1. wurtzite gallium nitride, W$_\text{Ga}$, charge +1, spin 1, about C3v symmetry, nucleus: Ga with 4 N at 1.93 to 1.98 Å, 3.24 Å from the atom with the most spin, mean of 6 alike: PBEsol on HSE06 geometries (remark: the isotropic part lacks core polarization) isotropic ⁶⁹Ga hyperfine coupling a 70.5 MHz, axial ⁶⁹Ga hyperfine coupling b (A∥ = a + 2b) 2.80 MHz